formula  system  theory  remark  lowest-energy removal cost among the sites examined, any ligands taken off the surface [eV]
H-terminated Si(111) surface, one H atop each top Si atom, after I substitution of 2.6 H nm⁻²  removal of one surface atom as SiI(g), simulation cell with a 1.15 nm² cross-section parallel to the surface  rev-vdW-DF2//r2SCAN+rVV10  not checked against measurements; an upper bound  5.91